First-principles data

formula  case  functional  remark  result
short-circuited TiN(111)/Pca2_1-Hf$_{0.5}$Zr$_{0.5}$O$_{2}$(001)/TiN(111) heterostructure with each electrode terminated by its Ti plane  8 cation planes thick, ordered alloy, rock-salt TiN strained to fit the film, single domain, polarization counted from cubic fluorite, with Al in place of all the outermost cations and 1/2 O removed for each outermost cation at its top interface, polarized toward the top interface  PBEsol with a finer k-mesh on r2SCAN+rVV10 geometries  the same calculation in HSE06 missed its lab check; an interface reacted  Φ$_{n}$ (P pointing away from the interface) 0.72 eV; n-type Schottky barrier with polarisation pointing towards the interface 0.47 eV; φ$_{Bp}$ at the interface where P points from the electrode into the film 3.30 eV; Schottky barrier for holes Φ$_{Bp}$ (P toward the contact) 3.56 eV
LaCl3(10-10)  reaction La(CF3COO)2* + Cl* + CF3COOH(g) → La(CF3COO)3* + HCl(g) at a top La atom (originally bonded to 8 Cl), 1.96 nm² cell  rev-vdW-DF2//r2SCAN+rVV10  not checked against measurements  reaction energy of the ligand uptake step -0.09 eV